Within ωB97M-V//r2SCAN+rVV10, C$_2$H$_6$ adsorbed on fluorinated rutile SnO$_2$(110) with 4.7 terminal and 4.7 bridging F per nm² (coverage 0.78 per nm², intact) (remark: not checked against measurements; depends on the slab's thickness) is found to have an adsorption energy (negative if bound) of -0.24 eV.

Within optB88-vdW//rev-vdW-DF2, AlCl3 on Al-terminated RuAl(100) pre-covered with 2.5 EtCp nm⁻² (1.61 nm² cell) (remark: the same calculation in rev-vdW-DF2 missed its lab check on clean surfaces; the search may have missed a lower arrangement of the layer) is found to have an adsorption energy (negative if bound) of -1.82 eV.

O$_3$ on CO/Ir(111) at a precoverage of 7.8 CO/nm² (1.03 nm² cell) was studied in r2SCAN+rVV10//rev-vdW-DF2 (remark: the same calculation in rev-vdW-DF2 missed its lab check on clean surfaces; the layer rearranges into a higher form than its reference, and a lower one may exist; an adsorbed state may be short-lived; it may split as it lands), where its adsorption energy (negative if bound) equals -2.79 eV and its change in adsorption energy from the clean surface (positive if weaker) equals 0.28 eV.

Al(CH3)2Cl adsorbed on Al/Ni-terminated NiAl(110) precovered with 7.5 Cl per nm² (0.94 nm² cell) was studied in rev-vdW-DF2 (remark: this method missed its lab check on clean surfaces; the layer rearranges into a higher form than its reference, and a lower one may exist; an adsorbed state may be short-lived), where its adsorption energy (negative if bound) equals -0.24 eV and its change in adsorption energy from the clean surface (positive if weaker) equals 0.92 eV.

Within ωB97M-V//r2SCAN+rVV10, CO adsorbed on α-cristobalite SiO2(101) with 4.9 Cl per nm² (coverage 0.61 per nm², intact) (remark: not checked against measurements) is found to have an adsorption energy (negative if bound) of -0.17 eV.

NF3 adsorbed on hydroxylated β-Ga2O3(010), with 5.8 terminal OH and 5.8 bridging OH per nm² (coverage 0.73 per nm², intact) was studied in r2SCAN+rVV10 (remark: not checked against measurements; at best metastable, as a reacted form is lower in r2SCAN+rVV10), where its adsorption energy (negative if bound) equals -0.37 eV.

Within r2SCAN+rVV10, aniline adsorbed on hydroxylated monoclinic ZrO2(001), with 7.5 bridging OH per nm² (coverage 0.93 per nm², intact) (remark: not checked against measurements) is found to have an adsorption energy (negative if bound) of -1.22 eV.

Within optB88-vdW//rev-vdW-DF2, SiHCl$_3$* on Si-terminated Mo$_3$Si(110) precovered by CO* at 3.0 nm⁻² (1.35 nm² cell) (remark: the same calculation in rev-vdW-DF2 missed its lab check on clean surfaces) is found to have an adsorption energy (negative if bound) of -0.66 eV and a change in adsorption energy from the clean surface (positive if weaker) of -0.10 eV.

Within RPBE//rev-vdW-DF2, AlCl on Al-terminated D0₂₃-ZrAl$_3$(110) (remark: the same calculation in rev-vdW-DF2 missed its lab check; some starts fell apart, so it may be short-lived) is found to have an adsorption energy (negative if bound) of -1.62 eV and a formation energy (against Al(s), HCl(g) and H2(g)) of -1.28 eV.

aniline adsorbed on a free monolayer of MoSe2 (coverage 0.66 per nm², intact) was studied in HSE06-D3//r2SCAN+rVV10 (remark: not checked against measurements), where its adsorption energy (negative if bound) equals -0.87 eV.

Within RPBE-D3//r2SCAN+rVV10, W(CO)$_6$ on the fully Si–H terminated Si(110) surface (coverage 0.80 per nm², intact) (remark: not checked against measurements) is found to have an adsorption energy (negative if bound) of -0.34 eV.

O$_2$ on CO/Ru(0001) at a precoverage of 9.8 CO/nm² (1.02 nm² cell) was studied in RPBE//rev-vdW-DF2 (remark: the same calculation in rev-vdW-DF2 missed its lab check on clean surfaces), where its adsorption energy (negative if bound) equals -0.73 eV.

Within optB88-vdW//rev-vdW-DF2, CH3CH2I adsorbed on Mo(110) precovered with 4.5 N(CH3)2 per nm² (1.12 nm² cell) (remark: the same calculation in rev-vdW-DF2 missed its lab check on clean surfaces; the program warned about an electronic state; the layer rearranges into a higher form than its reference, and a lower one may exist) is found to have an adsorption energy (negative if bound) of -0.72 eV and a change in adsorption energy from the clean surface (positive if weaker) of 0.69 eV.

Within RPBE//rev-vdW-DF2, Ti(CH3)Cl3 adsorbed on Al-terminated Al3Ti(110) precovered with 17.1 Al per nm² (1.4 nm² cell) (remark: the same calculation in rev-vdW-DF2 missed its lab check on clean surfaces) is found to have an adsorption energy (negative if bound) of 0.22 eV.

Si$_2$Cl$_6$ adsorbed on the Si-terminated CoSi$_2$(111) surface precovered with 16.1 Si atoms/nm² (1.12 nm² cell) was studied in optB88-vdW//rev-vdW-DF2 (remark: the same calculation in rev-vdW-DF2 missed its lab check on clean surfaces), where its adsorption energy (negative if bound) equals -0.63 eV and its change in adsorption energy from the clean surface (positive if weaker) equals 0.02 eV.

Within ωB97M-V//r2SCAN+rVV10, SiH2(NHtBu)2 adsorbed on Ge(100)-(2×1), with one OH and one H on each dimer, and every OH on the same side of the row (coverage 0.39 per nm², intact) (remark: not checked against measurements; at best metastable, as a reacted form is lower in r2SCAN+rVV10) is found to have an adsorption energy (negative if bound) of -0.98 eV.

Within r2SCAN+rVV10//rev-vdW-DF2, NiCl$_2$ adsorbed on the Si-terminated NiSi$_2$(111) surface pre-covered by 15.6 Ni nm⁻² (1.15 nm² cell) (remark: the same calculation in rev-vdW-DF2 missed its lab check on clean surfaces) is found to have an adsorption energy (negative if bound) of -3.50 eV.

Sn(NMe2)4 adsorbed on bare wurtzite ZnO(10-10) (coverage 0.75 per nm², intact) was studied in RPBE-D3//r2SCAN+rVV10 (remark: not checked against measurements), where its adsorption energy (negative if bound) equals -3.50 eV.

HI adsorbed on Si-terminated PtSi(011) (axes b < a < c) carrying 6.3 preadsorbed I per nm² (1.58 nm² cell) was studied in rev-vdW-DF2 (remark: this method missed its lab check on clean surfaces; the surface itself rearranges), where its adsorption energy (negative if bound) equals -0.25 eV.

CH3 adsorbed on Al/Rh-terminated RhAl(110) precovered with 4.0 Cl per nm² (1.01 nm² cell) was studied in rev-vdW-DF2 (remark: this method missed its lab check on clean surfaces), where its adsorption energy (negative if bound) equals -1.69 eV and its change in adsorption energy from the clean surface (positive if weaker) equals 0.24 eV.

Within optB88-vdW//rev-vdW-DF2, CH$_3$ adsorbed on (110)-oriented, Al/Ir-terminated IrAl after prior adsorption of 2.9 PF$_3$ per nm² (1.02 nm² cell) (remark: the same calculation in rev-vdW-DF2 missed its lab check on clean surfaces) is found to have an adsorption energy (negative if bound) of -2.02 eV and a change in adsorption energy from the clean surface (positive if weaker) of -0.03 eV.

Within rev-vdW-DF2, atomic I adsorbed on Si-terminated MnP-type RhSi(011) (axes b < a < c) precovered with 8.8 I per nm² (1.58 nm² cell) (remark: this method missed its lab check on clean surfaces; the layer rearranges into a higher form than its reference, and a lower one may exist) is found to have an adsorption energy (negative if bound) of -1.19 eV and a change in adsorption energy from the clean surface (positive if weaker) of 1.38 eV.

GeH$_4$ adsorbate on a hydroxylated In$_2$O$_3$(111) surface (bixbyite structure) with a bridging OH coverage of 3.4 per nm² (coverage 0.56 per nm², intact) was studied in r2SCAN+rVV10 (remark: not checked against measurements), where its adsorption energy (negative if bound) equals -0.41 eV.

GeH$_4$ at the H-terminated 4H-SiC(0001) surface, one H atom per topmost Si (coverage 1.02 per nm², intact) was studied in rev-vdW-DF2//r2SCAN+rVV10 (remark: not checked against measurements), where its adsorption energy (negative if bound) equals -0.14 eV.